1. orthorhombic InCa3Sb3 [Pnma]: r2SCAN+rVV10 In 5s electron count per atom (filled states) 1.1, indium 5s band centre (filled states only, valence band top at zero) -6.65 eV, In 5p electron count per atom (filled states) 2.1, Sb 5s electron count per atom (filled states) 1.7, antimony 5s band centre (filled states only, valence band top at zero) -9.04 eV, Sb 5p electron count per atom (filled states) 4.5
2. monoclinic MnF5 [P2_1]: r2SCAN+U+rVV10 Mn 3d electron count per atom (filled states) 4.5, manganese 3d band centre (filled states only, valence band top at zero) -4.12 eV, F 2p electron count per atom (filled states) 5.4, fluorine 2p band centre (filled states only, valence band top at zero) -2.27 eV
3. monoclinic Pm2CN2S2 [C2/m]: r2SCAN S 3p electron count per atom (filled states) 4.8, sulfur 3p band centre (filled states only, valence band top at zero) -1.16 eV
4. rhombohedral cadmium sulfite (CdSO3) [R-3]: r2SCAN Cd 4d electron count per atom (filled states) 10, cadmium 4d band centre (filled states only, valence band top at zero) -6.93 eV, S 3p electron count per atom (filled states) 2.1, sulfur 3p band centre (filled states only, valence band top at zero) -5.26 eV, O 2p electron count per atom (filled states) 5.0, oxygen 2p band centre (filled states only, valence band top at zero) -3.73 eV
5. monoclinic C10H14CoN8O2 [C2/m]: r2SCAN+rVV10 Co 3d electron count per atom (filled states) 7.2, cobalt 3d band centre (filled states only, valence band top at zero) -1.96 eV, C 2p electron count per atom (filled states) 2.4, carbon 2p band centre (filled states only, valence band top at zero) -6.14 eV, O 2p electron count per atom (filled states) 4.7, oxygen 2p band centre (filled states only, valence band top at zero) -4.75 eV
6. cubic GaCuRhTa [F-43m]: r2SCAN Ta 5d electron count per atom (filled states) 4.0, tantalum 5d band centre (filled states only, valence band top at zero) -2.92 eV, Rh 4d electron count per atom (filled states) 8.3, rhodium 4d band centre (filled states only, valence band top at zero) -3.32 eV, Cu 3d electron count per atom (filled states) 9.7, copper 3d band centre (filled states only, valence band top at zero) -3.47 eV
7. La2NiRh [P21/m]: r2SCAN La 5d electron count per atom (filled states) 2.2, occupied La 5d band center relative to the Fermi level -2.17 eV, La 4f electron count per atom (filled states) 0.2, occupied La 4f band center relative to the Fermi level -1.79 eV, Ni 3d electron count per atom (filled states) 8.9, occupied Ni 3d band center relative to the Fermi level -1.69 eV
8. trigonal Al12Cu7Ca2 [P-3]: r2SCAN Cu 3d electron count per atom (filled states) 9.7, occupied Cu 3d band center relative to the Fermi level -3.94 eV, Al 3p electron count per atom (filled states) 2.4, occupied Al 3p band center relative to the Fermi level -3.57 eV
9. tetragonal PdRhSb [P4/nmm]: r2SCAN Rh 4d electron count per atom (filled states) 8.5, occupied Rh 4d band center relative to the Fermi level -2.65 eV, Pd 4d electron count per atom (filled states) 9.4, occupied Pd 4d band center relative to the Fermi level -2.80 eV, Sb 5s electron count per atom (filled states) 1.6, occupied Sb 5s band center relative to the Fermi level -10.23 eV
10. orthorhombic GaCu3Zr2 [Fmmm]: r2SCAN Zr 4d electron count per atom (filled states) 3.2, occupied Zr 4d band center relative to the Fermi level -2.22 eV, Cu 3d electron count per atom (filled states) 9.7, occupied Cu 3d band center relative to the Fermi level -3.34 eV, Ga 4s electron count per atom (filled states) 1.2, occupied Ga 4s band center relative to the Fermi level -6.89 eV
11. orthorhombic Pd2RhFe3 [Cmmm]: r2SCAN Fe 3d electron count per atom (filled states) 6.5, occupied Fe 3d band center relative to the Fermi level -3.41 eV, Rh 4d electron count per atom (filled states) 8.4, occupied Rh 4d band center relative to the Fermi level -2.69 eV, Pd 4d electron count per atom (filled states) 9.3, occupied Pd 4d band center relative to the Fermi level -3.58 eV
12. PbPaCl6 [C2/m]: r2SCAN+rVV10 Cl 3p electron count per atom (filled states) 5.3, chlorine 3p band centre (filled states only, valence band top at zero) -4.04 eV
13. tetragonal gallium phosphide (GaP) [P4_2/mnm]: r2SCAN Ga 4s electron count per atom (filled states) 1.0, gallium 4s band centre (filled states only, valence band top at zero) -7.15 eV, Ga 4p electron count per atom (filled states) 1.8, P 3p electron count per atom (filled states) 3.7, phosphorus 3p band centre (filled states only, valence band top at zero) -3.01 eV
14. Na2UB2O7 [C2/c]: r2SCAN O 2p electron count per atom (filled states) 4.7, oxygen 2p band centre (filled states only, valence band top at zero) -2.70 eV
15. NaLiUI6 [P-31c]: r2SCAN+U U 6d electron count per atom (filled states) 2.3, U 5f electron count per atom (filled states) 2.8, uranium 5f band centre (filled states only, valence band top at zero) -0.77 eV, I 5p electron count per atom (filled states) 5.3, iodine 5p band centre (filled states only, valence band top at zero) -1.37 eV
16. orthorhombic ReGd3O7 [Cmcm]: r2SCAN O 2p electron count per atom (filled states) 4.9, oxygen 2p band centre (filled states only, valence band top at zero) -4.23 eV